First-principles data

compound & space group & theory & remark & result \\
\hline
Zn$_2$HfSiO$_6$ & #146 & r2SCAN meta-GGA & - & directionally averaged hole effective mass (harmonic mean) 2.996 m_0 \\
Rb2KNaPt2C4 & Cm & DFT (PBEsol) & doubtful & directionally averaged hole effective mass (harmonic mean) 0.478 m_0 \\
Zn2HgSTe2 & Imm2 & DFT (PBEsol) & doubtful: the gap is so narrow that the bands may be inverted & directionally averaged hole effective mass (harmonic mean) 0.076 m_0 \\
Ga2Te4S & C2/m & r2SCAN+D3(BJ) & - & directionally averaged hole effective mass (harmonic mean) 0.281 m_0; max. Γ phonon freq. (computed cell) 258.9 cm^-1 \\
Cs$_2$La$_2$ZnCdS$_6$ & #38 & DFT (PBEsol) & doubtful & directionally averaged hole effective mass (harmonic mean) 0.833 m_0 \\
RbK2H2F & I4/mmm & r2SCAN meta-GGA & - & directionally averaged hole effective mass (harmonic mean) 1.484 m_0 \\
GaAsO4 & I-4 & BLYP & doubtful & directionally averaged hole effective mass (harmonic mean) 4.133 m_0 \\
K4SeSO6 & P3m1 & DFT-LDA & doubtful & directionally averaged hole effective mass (harmonic mean) 6.127 m_0 \\